DFT results

According to DD-RSH-CAM, Si on P's site in Ga3AlP4 (space group P-43m) (an ordered alloy) has a distance from the Si atom to its nearest neighbour, Ga (charge 0) of 2.38 Å and a displacement of the Si atom from the lattice site (charge 0) of 0.09 Å.